DFT results

Crystal & Space group & System & experiment & Theory & Remark & Result \\
\hline
NaLaSeSO8 & P3m1 & - & - & SevenNet-l3i5 (machine-learned potential) & - & volume 15.8 Å³/atom \\
Bi2CaHg2Na2 & R-3m & (0001) in-plane biaxial strain of +2% & - & r2SCAN meta-GGA & doubtful & energy relative to the unstrained cell 4.819 meV/atom \\
Cr2Se2ClI & Pmm2 & +3% biaxial strain in the (001) plane, other dimensions held & - & rev-vdW-DF2 & - & net magnetic moment 1.00 μB/atom \\
Pb2Y & I41/amd & - & Pb2Y (phase not stated): formation enthalpy = -111.7 kJ/mol (direct isoperibol calorimetry) & DFT (PBEsol) & - & formation energy -0.18 eV/atom \\